Calculated properties

Crystal  Space group  Case  Method  Remark  Result
Cd<sub>4</sub>Mn<sub>6</sub>TeS<sub>3</sub>Se<sub>6</sub>  Pm  -  MACE-MPA-0 (machine-learned potential)  without LO-TO splitting  highest Γ-point phonon frequency 277 cm⁻¹
L1₁-ordered PtCu  -  uniaxial [11-20] strain of -1.5%, laterally clamped  r2SCAN  -  calculated band-gap energy 0.0 eV